compound	symmetry	theory	remark	result
Nb5GaSn2	I4/mcm, tetragonal	r²SCAN	-	bulk elastic modulus 168 GPa
β-(Al0.375Ga0.625)2O3/β-AlIn0.25Ga0.75O3 heterojunction (substrate: β-(Al0.375Ga0.625)2O3(−201))	-	a dielectric-dependent hybrid + SOC	this method failed a lab check: barrier for holes	valence band offset of β-(Al0.375Ga0.625)2O3 with respect to β-AlIn0.25Ga0.75O3 -0.121 eV